Q: What does r2SCAN give for KPrF₄ (Pnma)?
A: The density-of-states mass of conduction electrons is 1.5 m₀, the effective conduction band density of states (300 K) is 4.6e+19 cm^-3, the spacing of the two lowest CBs is 0.00 eV, the effective mass of holes is 21 m₀, the effective hole mass for density of states calculations is 23 m₀ and the valence-band effective DOS at 300 K is 2.7e+21 cm^-3.

Q: What does r2SCAN give for BaMgRhZn2 (P4/mmm)?
A: The N_5d(EF) of Ba in states/(eV·Ba atom) is 1.13, the N_4d(EF) of Rh in states/(eV·Rh atom) is 0.22 and the N_3d(EF) of Zn in states/(eV·Zn atom) is 0.009.

Q: What does r2SCAN+rVV10 give for Cs2FeVS4 (Fddd)?
A: The average electron effective mass is 1.90 m₀.

Q: What does r2SCAN give for LaOsSi (P4/nmm)?
A: The resistivity–mean free path product along the worst axis is 17.4 ×10⁻¹⁶ Ω m².